Sc$_{3}$Mn$_{2}$Ag (space group P4/mmm, #123); GGA-PBEsol; electronic DOS in a window of about ±0.2 eV centered on the Fermi energy: 1.141 states/eV per atom; electron spin polarization in an energy window around E$_{F}$: -61.83 %; arithmetic mean of the Voigt and Reuss shear moduli: 37.42 GPa; isotropic Young's modulus in the Voigt–Reuss–Hill (VRH) scheme: 98.20 GPa; elastic stiffness coefficient c$_{11}$: 134.3 GPa; elastic stiffness coefficient c$_{12}$: 65.03 GPa
Ru (ruthenium metal); r²SCAN; electronic DOS in a window of about ±0.2 eV centered on the Fermi energy: 0.757 states/eV per atom; ⟨v$_{F}$⟩: 7.124 10⁵ m/s
MnCu4Zn5 (space group P4/mmm); PBEsol+SOC; electronic DOS in a window of about ±0.2 eV centered on the Fermi energy: 0.332 states/eV per atom; largest local spin magnetic moment μ$_{spin}$: 2.650 Bohr magnetons; max. abs. orbital moment on a single atom: 0.013 Bohr magnetons
MgCo$_{2}$BiO$_{6}$ (space group R3, #146), -2% equibiaxial strain in (0001); GGA-PBEsol; electronic DOS in a window of about ±0.2 eV centered on the Fermi energy: 0.394 states/eV per atom; energy relative to the unstrained structure: 8.900 meV per atom; average in-plane normal stress (+ tensile, − compressive): -7.035 GPa
ZrAl3-type Pd3In (space group I4/mmm); WC (remark: doubtful: the average over energy may be far from the value at the Fermi level itself, and can even change the other way); electronic DOS in a window of about ±0.2 eV centered on the Fermi energy: 0.439 states/eV per atom
ScSe4 (space group P4/mcc); HSE12s; electronic DOS in a window of about ±0.2 eV centered on the Fermi energy: 0.234 states/eV per atom
MgIrNiIn (space group F$\bar{4}$3m, #216); r2SCAN-L; electronic DOS in a window of about ±0.2 eV centered on the Fermi energy: 0.490 states/eV per atom; ⟨v$_{F}$⟩: 4.940 10⁵ m/s
Zr$_{2}$TiGe$_{6}$ (space group C222, #21); HSE06; electronic DOS in a window of about ±0.2 eV centered on the Fermi energy: 0.347 states/eV per atom